rev-vdW-DF2//r²SCAN+rVV10 predicts that the reaction O-H* + HfCl4 → O-HfCl3* + HCl at a full inhibitor layer of 1,2-ethanedithiol (bound by ethanedithiol + OH* → C2H5S2* + H2O; 3.3 per nm²), less one molecule per cell, on a-HfO<sub>2</sub> slab with 6.7 surface OH per nm² (in-plane cell area 1.19 nm²) (remark: not checked against measurements; one patch of a glass that a learned potential made) has a ΔE, separated reactants → separated products of -0.47 eV.
r²SCAN+rVV10 predicts that the reaction Hf(MeCp)2Me(OMe) → Hf(MeCp)2Me* + OMe* (Hf(MeCp)2Me(OMe) = methoxo(methyl)bis(methylcyclopentadienyl)hafnium) on Ru(0001), with a quarter layer of O in hcp hollows (2×2) (1.01 nm² cell) (remark: not checked against measurements) has a reaction energy to the adsorbed products, relative to the separated reactants of -2.17 eV.
r²SCAN+rVV10 predicts that the reaction NiCp2 → Ni(C5H5)* + C5H5* (NiCp2 = bis(cyclopentadienyl)nickel) on clean TiN(100) (in-plane cell area 1.16 nm²) (remark: not checked against measurements) has a reaction energy to the adsorbed products, relative to the separated reactants of -3.02 eV.
optB88-vdW//r²SCAN+rVV10 predicts that the reaction [Cl]* + Hf(NMe2)4 → NMe2* + [Cl]Hf(NMe2)3 (Hf(NMe2)4 = tetrakis(dimethylamido)hafnium) at a full inhibitor layer of dichlorodimethylsilane (bound by SiMe2Cl2 → SiC2H6* + 2 Cl*; 2.0 per nm²) on bare tungsten(110) (in-plane cell area 1.48 nm²) (remark: not checked against measurements) has a reaction energy to the adsorbed products, relative to the separated reactants of -0.90 eV and a ΔE, separated reactants → separated products of -0.24 eV.
HSE06-D3(BJ)//r²SCAN+rVV10 gives the reaction O-H* + MoOCl4 → O-MoOCl3* + HCl on OH/H-terminated Si(100)-(2×1) (one of each per dimer, all OH on the same side of the dimer row) (in-plane cell area 1.18 nm²) (remark: not checked against measurements; other bonds change too) a reaction energy to the adsorbed products, relative to the separated reactants of -3.09 eV, a ΔE, separated reactants → separated products of -2.76 eV and a product desorption energy of 0.32 eV.
optB88-vdW//r²SCAN+rVV10 gives the reaction [C6H6O3P]* + HfCl4 → Cl* + [C6H6O3P]HfCl3* at a full inhibitor layer of phenylphosphonic acid (bound by PhPO3H2 → PC6H6O3* + ½ H2; 4.7 per nm²) on bare copper(111) (in-plane cell area 1.48 nm²) (remark: not checked against measurements; includes a rearrangement of the surface) a reaction energy to the adsorbed products, relative to the separated reactants of 0.36 eV.
ωB97M-V//r²SCAN+rVV10 gives the reaction [C4H9S]* + Ru(EtCp)2 → EtCp* + [C4H9S]Ru(EtCp) (Ru(EtCp)2 = bis(ethylcyclopentadienyl)ruthenium) at a full inhibitor layer of butanethiol (bound by BuSH → C4H9S* + H*; 0.7 per nm²) on dried amorphous SiO<sub>2</sub> surface exposing strained Si sites (free OH density 1.4 nm⁻²) (in-plane cell area 1.45 nm²) (remark: not checked against measurements; one patch of a glass that a learned potential made; the slab has a lower form) a reaction energy to the adsorbed products, relative to the separated reactants of 1.03 eV and a ΔE, separated reactants → separated products of 2.49 eV.